compound, space group, case, functional, result
WRu3Si2, P4/mmm, "(110) surface, 8.1 Å film", r2SCAN, surface energy 2.39 J/m²
TaNb2MoCo8, "P-4m2, no. 115", "Zr on the Nb site, 1 out of 4", MACE-MPA-0 (machine-learned potential), substitution energy -0.26 eV